Calculated properties

With r²SCAN with HSE06 band edges, we obtain for Li incorporated on the Mg sublattice (LiMg) in MgS2O7 (P-1, #2) (Wyckoff site 1a, x = 0, y = 0, z = 0) (remark: further charges may be stable) a free-to-bound emission linewidth at 300 K (electron capture in charge state 0) of 0.93 eV.
Calculations on a neutral O vacancy (VO) in La3CrWO6S3 (P63/m, #176) (O-rich) with DFT (r2SCAN) yield an unrelaxed defect formation energy of 5.60 eV and a change in total magnetization of 0.0 Bohr magnetons.
Calculations on N incorporated on the O sublattice (NO) in Li3Zn2SbO6 (C2/m, #12) (Wyckoff position 8j (0.23, 0.34, 0.74)) with r²SCAN with HSE06 band edges yield a number of unpaired electrons in the +1 charge state of 2, a number of unpaired electrons in the 0 charge state of 1 and a number of unpaired electrons in the -1 charge state of 0.00.
Calculations on the Ga–Cu complex (Ga_{Si}–Cu_{i}) in low quartz (SiO2) with hybrid DFT (HSE06) (remark: the host may rearrange around Ga_Si–Cu_i(-2)) yield a (0/−2) charge transition level above the VBM of 6.71 eV and a (0/−2) charge transition level below the CBM of 1.08 eV.